Simulation summary

[r²SCAN] Cd1 O7 Sn3 (P1̄, No. 2): bulk modulus B = 171 GPa
[r²SCAN] Re4 Ta2 Ti1 W3 (R3̄m, No. 166): bulk modulus B = 300 GPa